Computed values

tetragonal Pt2Si (I4/mmm, #139), under [100] uniaxial tensile stress
functional: r2SCAN meta-GGA
smallest platinum–silicon separation at maximum stress between atoms that were neighbours at zero strain: 2.4 angstrom
maximum Pt–Si bond length at peak stress (bonds as defined in the unstrained crystal): 2.59 angstrom
d_min(Pt–Pt) at peak stress (neighbor pairs of the unstrained lattice): 2.85 angstrom
d_max(Pt–Pt) at peak stress over the neighbour pairs of the undeformed lattice: 3.01 angstrom